DFT results

a (011̄1)-oriented ZrTi₃In₂N₂ surface (space group P3m1) was studied in DFT-r2SCAN, where its surface energy equals 1.66 J/m². Within r²SCAN+rVV10, TlNdS₂ (space group R3̄m) is found to have a volume of 27.7 Å³ per atom. Within DFT-HSE06, CuMg2GaS4 (space group Pmn21) is found to have a theoretical least direct gap of 3.04 eV and a theoretical band gap with spin-orbit coupling of 3.03 eV. Within DFT-r2SCAN, a (210)-oriented WFeB surface (space group Pnma) (remark: on (210), nearest to W) is found to have a barrier to splitting gaseous H2 in r2SCAN of 0.06 eV.